Calculated properties

formula & system & theory & remark & energy to remove one atom from the cluster as an isolated adatom [eV] \\
\hline
Ru6 cluster adsorbed on clean alpha-MoO3(010) & lowest-energy isomer identified, without surface reaction & rev-vdW-DF2 & the same calculation in r2SCAN+rVV10 missed its lab check; may include a change of the surface itself; an atom lies within the surface & 1.36 \\
5-atom Rh cluster on a free-standing MoS2 monolayer with 1/16 of the top-layer S atoms removed & lowest-energy isomer identified, without surface reaction & rev-vdW-DF2 & the same calculation in r2SCAN+rVV10 missed its lab check; each separated part has a vacancy of its own; rests on an intact structure that is metastable against reacting with the surface & -0.82 \\